[r2SCAN meta-GGA] ZnSn [P6₃/mmc]: Zn-3d N(E_F) per eV per Zn atom = 0.013, Sn-5s N(E_F) per eV per Sn atom = 0.061, Sn-5p N(E_F) per eV per Sn atom = 0.51
[r²SCAN+rVV10] Cs₈At₃Br₄ [C2/m]: At-6p N(E_F) per eV per At atom = 0.008, Br-4p N(E_F) per eV per Br atom = 0.005